{"formula": "Sn-doped polar orthorhombic (Pca2_1) ZrO₂ with Sn on 6.25% of the cation sites and uncompensated vacancies on 1.56% of the O sites", "case": "stress-free, one Zr₃₀Sn₂O₆₃ SQS, monodomain, 1 = long axis, 3 = polarization direction with fluorite as the nonpolar reference", "xc": "r2SCAN meta-GGA", "remark": "not checked against measurements", "e33 [C m⁻²]": -1.49, "e31 [C m⁻²]": -2.37, "e32 [C m⁻²]": -2.12, "e15 [C m⁻²]": -0.39, "e24 [C m⁻²]": 0.67}
{"formula": "polar orthorhombic (Pca21) ZrO2 with Lu on 12.5% of the cation sites and Ta on 12.5% of the cation sites", "case": "stress-free, one quasi-random Zr24Lu4Ta4O64 cell, single domain, axis 1 the long one and 3 along the polarization as counted from fluorite", "xc": "r2SCAN meta-GGA", "remark": "not checked against measurements", "e33 [C m⁻²]": -1.57, "e31 [C m⁻²]": -2.32, "e32 [C m⁻²]": -1.88, "e15 [C m⁻²]": -0.37, "e24 [C m⁻²]": 0.73}